DFT results

According to DFT (LDA), a bilayer of boron phosphide on MoSSe (Se-Mo-S from the bottom) in AbA Cb stacking (sites lettered from the bottom, anions in capitals, strained to a common lattice) (remark: not checked against measurements) has a total energy relative to AbA Ba stacking of -30.47 meV per unit cell, an interlayer spacing d (between the facing atomic planes) of 3.141 angstrom, an electrostatic potential jump from the vacuum below to the vacuum above of -395.9 mV, an interlayer shear mode (SM) frequency for rigid layers of 32.3 1/cm and an interlayer breathing frequency ω_LB in the rigid-layer model of 60.1 1/cm.